{"formula": "Zn4Se2STe", "sg": "No. 6", "xc": "PET-MAD-S 1.6 (machine-learned potential)", "shear modulus (Hill average) [GPa]": 28.97, "Young's modulus (Hill average) [GPa]": 74.72, "highest zone-centre vibration of the computed cell [cm⁻¹]": 283.0, "energy of mixing from Zn4Se3Te and Zn4S3Te in the Amm2 structure [meV/atom]": 3.367, "Poisson's ratio (Hill average)": 0.290, "longitudinal speed of sound in a polycrystal [km/s]": 4.356}
{"formula": "Ga8TeSe3S4", "case": "sheet", "xc": "HSE06@PBE", "calculated band gap [eV]": 2.78}
{"formula": "(11-20) CuPt-ordered InP0.5As0.5 surface", "case": "slab thickness = 8.6 Å", "xc": "PBE", "surface energy [J/m2]": 0.50}
{"formula": "FeSi", "case": "(001)-oriented slab, with a thickness of about 9 Å", "xc": "r2SCAN+rVV10", "remark": "doubtful", "work function [eV]": 4.65}
{"formula": "4H-GaSe", "case": "atomically thin sheet, 3 ML", "xc": "PET-OMat-S+D3(BJ) (machine-learned potential)", "cleavage energy [J/m2]": 0.30}
{"formula": "InSbSeSTe", "case": "atomically thin sheet", "xc": "PBEsol", "remark": "doubtful", "ionization energy [eV]": 5.76}
{"formula": "HfPtSi", "sg": "No. 62", "xc": "revPBE", "remark": "doubtful: it includes the strain energy of another functional's geometry", "energy of formation [eV/atom]": -1.04}
{"formula": "ordered Sc0.6Al0.4N", "sg": "No. 12", "case": "neutral Al vacancy (V_Al), cell size N_atoms = 30", "xc": "PBE0", "remark": "doubtful: the moment doesn't fit the electron count, so bands are partly filled on this k-mesh", "calculated widest gap near the Fermi level [eV]": 0.884, "calculated gap between filled and empty levels [eV]": 0.000, "net spin moment of the cell [μB]": 1.25, "largest spin moment on one atom [μB]": 0.431}
{"formula": "(010) BaSnS2 surface", "sg": "No. 14", "case": "slab thickness = 12.0 Å", "xc": "r2SCAN", "ionization energy [eV]": 3.84}
{"formula": "(100) AgCuAl surface", "sg": "No. 44", "case": "slab thickness = 7.6 Å", "xc": "r2SCAN", "calculated band gap [eV]": 0.00}
{"formula": "CoPt2Ni", "sg": "No. 47", "case": "Al on the Ni site (Al_Ni), with 12.5% aluminum", "xc": "PBEsol", "lattice constant a [Å]": 2.679, "lattice constant b [Å]": 3.606, "lattice constant c [Å]": 5.360, "mean distance from the doped site to its 12 nearest neighbours [Å]": 2.655, "change in volume per atom [%]": 0.573}
{"formula": "Al2CoNi", "sg": "No. 123", "xc": "revPBE", "calculated band gap [eV]": 0.00}